Calculated properties

PBEsol run on rhombohedral BiScAl2O6 (R3) finished: mass density = 6.422 g/cc, avg. NN distance rNN = 1.959 Å, unit cell dimension a = 5.231 Å, c-axis lattice parameter = 13.22 Å, average Sc-site bond length (6 nearest neighbors) = 2.152 Å
PBE+D3(BJ) run on V4SSe7 (P3m1) finished: mass density = 5.887 g/cc, avg. NN distance rNN = 2.453 Å, unit cell dimension a = 3.280 Å, c-axis lattice parameter = 23.88 Å, average V-site bond length (6 nearest neighbors) = 2.460 Å
PBEsol run on IrCuAl (P3m1) finished: mass density = 11.69 g/cc, avg. NN distance rNN = 2.537 Å, unit cell dimension a = 2.760 Å, c-axis lattice parameter = 6.088 Å, average Ir-site bond length (12 nearest neighbors) = 2.682 Å
PBEsol run on rhombohedral GaInO3 (R-3) finished: mass density = 6.942 g/cc, avg. NN distance rNN = 1.986 Å, unit cell dimension a = 5.233 Å, c-axis lattice parameter = 14.07 Å, average In-site bond length (6 nearest neighbors) = 2.186 Å
PBE run on tetragonal ordered Hf0.5Zr0.5O2 (P-4m2) finished: mass density = 8.112 g/cc, avg. NN distance rNN = 2.072 Å, unit cell dimension a = 3.605 Å, c-axis lattice parameter = 5.255 Å, average Zr-site bond length (4 nearest neighbors) = 2.077 Å
PBE+D3(BJ) run on trigonal ordered ReS1.5Se0.5 (P3m1) finished: mass density = 8.727 g/cc, avg. NN distance rNN = 2.412 Å, unit cell dimension a = 3.143 Å, c-axis lattice parameter = 12.18 Å, average Re-site bond length (6 nearest neighbors) = 2.433 Å
PBEsol run on rhombohedral BaSrZr2O6 (R3m) finished: mass density = 5.811 g/cc, avg. NN distance rNN = 2.202 Å, unit cell dimension a = 5.873 Å, c-axis lattice parameter = 14.45 Å, average Zr-site bond length (6 nearest neighbors) = 2.081 Å
PBE run on zinc-blende GaAs (F-43m), -2% uniaxial strain along [001] finished: mass density = 5.045 g/cc, avg. NN distance rNN = 2.492 Å, shortest center-to-vertex distance in the Ga coordination polyhedron = 2.492 Å, maximum first-shell Ga–neighbour separation r_max = 2.492 Å, ⟨ε⊥⟩ = 0.631 % [measured: unstrained GaAs (zincblende, F-43m): density 5.31 g/cm³ (300 K)]
PBE run on monoclinic lutetium orthotantalate (P21/c) finished: mass density = 9.219 g/cc, avg. NN distance rNN = 2.000 Å, unit cell dimension a = 7.599 Å, cell parameter along the b axis = 5.304 Å, c-axis lattice parameter = 7.595 Å, β (conventional cell) = 98.74 degrees [measured: LuTaO4 (phase not stated): density 9.75 g/cm³]
PBEsol run on cubic LiMgAgSn (F-43m) finished: mass density = 5.847 g/cc, avg. NN distance rNN = 2.876 Å, unit cell dimension a = 6.641 Å, average Ag-site bond length (8 nearest neighbors) = 2.876 Å
PBE+D3(BJ) run on rhombohedral Na2Ga2Se3Te (R3m) finished: mass density = 4.296 g/cc, avg. NN distance rNN = 2.712 Å, unit cell dimension a = 3.746 Å, c-axis lattice parameter = 52.48 Å, average Na-site bond length (4 nearest neighbors) = 2.963 Å
PBEsol run on orthorhombic Nb2IrCo5 (Amm2) finished: mass density = 11.47 g/cc, avg. NN distance rNN = 2.492 Å, unit cell dimension a = 4.165 Å, cell parameter along the b axis = 5.218 Å, c-axis lattice parameter = 8.962 Å, average Nb-site bond length (12 nearest neighbors) = 2.602 Å
r2SCAN run on trigonal Cd4Mg2S3Se3 (P3m1) finished: mass density = 4.383 g/cc, avg. NN distance rNN = 2.539 Å, unit cell dimension a = 4.208 Å, c-axis lattice parameter = 20.54 Å, average Mg-site bond length (4 nearest neighbors) = 2.533 Å
LDA run on monoclinic Li2SeO3 (Cc) finished: mass density = 3.615 g/cc, avg. NN distance rNN = 1.789 Å, unit cell dimension a = 5.240 Å, cell parameter along the b axis = 8.943 Å, c-axis lattice parameter = 5.973 Å, average Se-site bond length (3 nearest neighbors) = 1.727 Å
PBE run on ScBN2 (P4/mmm) finished: mass density = 3.696 g/cc, avg. NN distance rNN = 2.109 Å, unit cell dimension a = 2.983 Å, c-axis lattice parameter = 4.231 Å, average B-site bond length (6 nearest neighbors) = 2.111 Å
PBEsol run on tetragonal In2GaP3 (I-4m2) finished: mass density = 4.612 g/cc, avg. NN distance rNN = 2.460 Å, unit cell dimension a = 4.046 Å, c-axis lattice parameter = 17.26 Å, average P-site bond length (4 nearest neighbors) = 2.484 Å